According to r²SCAN on r²SCAN+rVV10 geometries, intact adsorbed EtCOOH on hydroxylated monoclinic ZrO2(-111), with 4.5 bridging OH per nm² (coverage 0.75 per nm²) (remark: at best metastable, as a reacted form is lower; a bond of the surface opens) has a shift of the vacuum level by the adsorbate (relative to the adsorbate-free surface) of -0.16 eV.
According to r²SCAN on r²SCAN+rVV10 geometries, the adsorbed product of the step O-H* + O-Ti(OiPr)3* → (O)2Ti(OiPr)2* + iPrOH (earlier: Ti(OiPr)4 binds at O-H and loses OiPr as iPrOH) on surface-hydroxylated m-HfO2(-111) (2.3 OH_t and 2.3 OH_br per nm²) (surface coverage 0.76 nm⁻²) (remark: the product may have lower forms) has a shift of the vacuum level by the adsorbate (relative to the adsorbate-free surface) of -0.41 eV.
According to r²SCAN on r²SCAN+rVV10 geometries, the adsorbed product of the step O-H* + (O)2HfCl2* → (O)3HfCl* + HCl (earlier: HfCl4 binds at O-H and loses Cl as HCl, then the grafted group loses Cl as HCl to another O-H) on (0001)-oriented α-Al2O3 with its surface hydroxylated to 15.3 bridging OH per nm² (surface coverage 0.73 nm⁻²) (remark: the product may have lower forms) has a shift of the vacuum level by the adsorbate (relative to the adsorbate-free surface) of 0.93 eV.